Calculated properties

At the r²SCAN+SOC level, Sr4PtTi3O12 (P4/m) shows a r2SCAN band gap with spin-orbit coupling of 1.43 eV.
At the DFT-HSE06 level, FrBi(SeO₄)₂ (R3̄) shows a theoretical energy band gap of 4.78 eV.
According to DFT-r2SCAN, La6RuAu5 (Immm) has a R at λ = 450 nm of 50 %, a R at λ = 550 nm of 63 %, a R at λ = 633 nm of 59 % and a R at λ = 650 nm of 57 %.
According to DFT-r2SCAN, HfGa (Pbcm) has an imaginary part of the interband dielectric function at 0.5 eV of 44, an imaginary part of the interband dielectric function at 0.75 eV of 50, an imaginary part of the interband dielectric function at 1 eV of 35, an imaginary part of the interband dielectric function at 1.25 eV of 33, an imaginary part of the interband dielectric function at 1.5 eV of 27 and an imaginary part of the interband dielectric function at 2 eV of 21.
According to DFT-r2SCAN, Li₇O₂Cl₃ (I4/mmm) has an electron DOS effective mass of 0.57 m₀, an electron effective density of states (Nc) at 300 K of 1.1e+19 cm^-3, a splitting between the lowest and second-lowest conduction bands of 1.21 eV, an effective hole mass of 2.8 m₀, a hole DOS mass m_dh of 6.2 m₀ and a N_v at 300 K of 3.9e+20 cm^-3.
According to DFT-r2SCAN, Ag₈Se₂S (Cm) has a theoretical smallest direct band-gap energy E_g,dir of 0.42 eV.
According to r²SCAN+U, Ba₂CuMn₂F₁₄ (C2/c) has an atomic volume of 14.3 Å^3/atom.
At the DFT-r2SCAN level, Mg7Au2Ga (P3m1) shows an imaginary part of the interband dielectric function at 0.5 eV of 90, an imaginary part of the interband dielectric function at 0.75 eV of 55, an imaginary part of the interband dielectric function at 1 eV of 35, an imaginary part of the interband dielectric function at 1.25 eV of 19, an imaginary part of the interband dielectric function at 1.5 eV of 14 and an imaginary part of the interband dielectric function at 2 eV of 27.